At the rev-vdW-DF2 on r2SCAN+rVV10 geometries level, the reaction Si-H + CH3OH → Si-OCH3 + H2 of one molecule with one Si-H bond in amorphous SiCN:H with a hydrogen content of 39 at.% (simulation cell Si₃₆N₂₂C₂₈H₅₄) (for cleavage of one typical Si–H bond of length 1.49 Å, Si center bound to 1 H, 2 N and 1 C, departing H bound to 1 Si) (remark: barely checked against measurements; the glass is a bond-switching model; probably about 0.2 eV too low, to judge by coupled cluster on molecules) shows a relative TS energy ΔETS (w.r.t. the gas-phase reactant and guest-free glass) of 1.40 eV and a barrier to reaction from the molecule's energetically most favourable state beside the bond of 1.90 eV. At the r2SCAN+rVV10 level, the reaction Si-CH3 + NH3 → Si-NH2 + CH4 of one molecule with one Si-CH3 bond in organosilicate glass (SiCOH) with two methyl groups to three Si (modelled as Si27C18O45H54) (at one 1.83 Å bond picked as typical, with the attacked Si bonded to 3 O and 1 C, and the leaving C to 3 H and 1 Si at angles of 108°, 111° and 113° to the bond) (remark: barely checked against measurements; the glass is a bond-switching model; probably about 0.2 eV too low, to judge by coupled cluster on molecules) shows a relative TS energy ΔETS (w.r.t. the gas-phase reactant and guest-free glass) of 2.25 eV and a barrier to reaction from the molecule's energetically most favourable state beside the bond of 2.55 eV. According to optB88-vdW//r2SCAN+rVV10, the reaction Mo(CO)6 → Mo(CO)5* + CO* at a full inhibitor layer of N,N-dimethylaniline (bound by PhNMe2 → C8H10N* + ½ H2; 2.0 per nm²) on clean W(110) (surface cell area 1.48 nm²) (remark: not checked against measurements) has an apparent activation energy relative to the separated reactants of -0.09 eV, a reaction barrier from the adsorbed state of 0.52 eV, a transition-state destabilization by the inhibitor (positive if raised), inhibited minus uninhibited surface at their respective best sites of 4.42 eV and an adsorbed-product state energy with respect to the isolated reactants of -1.99 eV. At the rev-vdW-DF2//r2SCAN+rVV10 level, the reaction MoCl5 → MoCl4* + Cl* at a full inhibitor layer of 1,3-dimethylimidazol-2-ylidene (bound by IMe → C5H7N2* + ½ H2; 2.6 per nm²), less one molecule per cell, on clean Mo(110) (surface cell area 1.54 nm²) (remark: not checked against measurements) shows an apparent activation energy relative to the separated reactants of -5.24 eV, a reaction barrier from the adsorbed state of 0.03 eV and an adsorbed-product state energy with respect to the isolated reactants of -5.42 eV. At the optB88-vdW//r2SCAN+rVV10 level, the reaction O-H* + MoO2Cl2 → O-MoO2Cl* + HCl at a full inhibitor layer of 3-hexyne (bound by hexyne + H* → C6H11*; 2.5 per nm²) on a-HfO₂ with a surface OH coverage of 6.7 per nm² (surface cell area 1.19 nm²) (remark: not checked against measurements; an unconfirmed saddle; one patch of a glass that a learned potential made) shows an apparent activation energy relative to the separated reactants of 0.18 eV, a reaction barrier from the adsorbed state of 0.69 eV and a transition-state destabilization by the inhibitor (positive if raised), inhibited minus uninhibited surface at their respective best sites of 1.15 eV. According to rev-vdW-DF2//r2SCAN+rVV10, the reaction Hf(MeCp)2Me(OMe) → C14H19HfO* + H* (by C-H scission; Hf(MeCp)2Me(OMe) = methoxo(methyl)bis(methylcyclopentadienyl)hafnium) at a full inhibitor layer of bis(dimethylamino)dimethylsilane (bound by SiMe2(NMe2)2 → SiC6H17N2* + ½ H2; 1.9 per nm²) on clean Ru(0001) (surface cell area 1.57 nm²) (remark: not checked against measurements; the inhibitors move aside, over an unknown barrier) has an apparent activation energy relative to the separated reactants of 1.11 eV, a reaction barrier from the adsorbed state of 1.81 eV, a transition-state destabilization by the inhibitor (positive if raised), inhibited minus uninhibited surface at their respective best sites of 2.84 eV and an adsorbed-product state energy with respect to the isolated reactants of 0.44 eV. At the r2SCAN+rVV10 level, the reaction O-H* + Mo(cht)(CO)3 → O-Mo(CO)3(cht·H)* (Mo(cht)(CO)3 = tricarbonyl(cycloheptatriene)molybdenum) at a full inhibitor layer of acetic acid (bound by AcOH + OH* → C2H3O2* + H2O; 3.4 per nm²), less one molecule per cell, on a-SiO₂ with a surface OH coverage of 4.1 per nm² (surface cell area 1.45 nm²) (remark: not checked against measurements; one patch of a glass that a learned potential made; the slab has a lower form) shows an apparent activation energy relative to the separated reactants of 0.37 eV, a reaction barrier from the adsorbed state of 1.15 eV, a transition-state destabilization by the inhibitor (positive if raised), inhibited minus uninhibited surface at their respective best sites of 0.32 eV and an adsorbed-product state energy with respect to the isolated reactants of -0.40 eV. According to r2SCAN+rVV10, the reaction WF6 → WF5* + F* (opening one of the surface's Si-N bonds) on amorphous Si₃N₄ with 4.3 NH₂ and 4.3 NH per 100 Å² of surface (surface cell area 1.16 nm²) (remark: this method missed its lab check on barriers; a higher saddle may lie on the way; an unconfirmed saddle; its edge-sharing tetrahedra may be unusually reactive; one patch of a glass that a learned potential made; the slab has a lower form) has an apparent activation energy relative to the separated reactants of -0.54 eV.